{"formula": "TiGeSi2O8", "sg": "Pm", "xc": "MACE-MPA-0 (machine-learned potential)", "remark": "without LO-TO splitting", "ω_max(Γ) [1/cm]": 880}
{"formula": "CuAuNiSn2", "sg": "P3m1", "xc": "HSE06", "remark": "without LO-TO splitting", "ω_max(Γ) [1/cm]": 209}
{"formula": "CuAu7", "sg": "Cmmm", "xc": "PBEsol", "remark": "without LO-TO splitting", "ω_max(Γ) [1/cm]": 195}
{"formula": "AlCo2YCa", "sg": "Imm2", "xc": "MACE-MPA-0 (machine-learned potential)", "remark": "without LO-TO splitting", "ω_max(Γ) [1/cm]": 287}
{"formula": "InAlO3", "sg": "R3c", "case": "-1.5% biaxial strain in the (0001) plane", "xc": "r2SCAN", "remark": "without LO-TO splitting", "ω_max(Γ) [1/cm]": 720}
{"formula": "Ti2Co2Pd2GaAl", "sg": "P-4m2", "xc": "PET-OMat-S (machine-learned potential)", "remark": "without LO-TO splitting", "ω_max(Γ) [1/cm]": 298}
{"formula": "Rb2Na2Li2SbP", "sg": "Pm", "xc": "PET-MAD-S 1.6+D3(BJ) (machine-learned potential)", "remark": "without LO-TO splitting", "ω_max(Γ) [1/cm]": 543}
{"formula": "RhCuRb2F6", "sg": "Fm-3m", "xc": "PET-MAD-S 1.6+D3(BJ) (machine-learned potential)", "remark": "without LO-TO splitting", "ω_max(Γ) [1/cm]": 462}